Calculated properties

formula & system & theory & remark & lower limit of log10 of the uptake rate on Ru(0001) over that on SiO2 (250 °C) & upper limit of log10 of the uptake rate on Ru(0001) over that on SiO2 (250 °C) \\
\hline
clean Ru(0001) surface versus an a-SiO2 surface with 4.1 OH groups per nm² & initial uptake of tricarbonyl(trimethylenemethane)ruthenium after the inhibitor (dimethylamino)trimethylsilane (100 Pa; a layer with a one-molecule gap in each cell wherever it stays), precursor at 10 Pa & transition-state theory on optB88-vdW//r2SCAN+rVV10 (no better than guessing on published processes) & r2SCAN+rVV10 missed its lab check on sticking probabilities; first steps on ideal surfaces, not a film's selectivity; one patch of a glass that a learned potential made; the limits are for a further step that takes 1 s or no time; the reference surface relaxed to a lower form; the slab has a lower form; this approach missed its lab check on selectivity; uptake on Ru(0001) may be too high; uptake on SiO2 is rough & 13.7 & 15.8 \\